Formula; System; Functional; Remark; Result
bixbyite Y2O3; Ca–H complex (Ca_Y–H_i), charge 0, C1 symmetry, local vibrational mode: the highest of 3, mainly a stretch of O-H; PBEsol at r2SCAN's lattice; -; mode frequency (harmonic) 3183 cm-1
Nb diffusion along the Σ5 (210)[001] symmetric tilt grain boundary in fcc Rh; -; r2SCAN; this method missed its lab check; "energy of Nb in the substitutional position above its ground-state configuration there 0.00 eV; ΔE(Nb_Rh–V_Rh) vs. the lowest-energy Nb configuration there 0.92 eV; interstitial or interstitialcy Nb defect energy, with the most stable Nb state there as zero 1.07 eV"